First-principles data

1. Bi1 S1 Sb1 Se2 (space group P6̄m2, hexagonal), orbitals: Bi S Sb Se: the single-layer tool (HSE06, on r2SCAN+D4's structure) band gap Eg of an isolated single layer at the HSE06 level 1.22 eV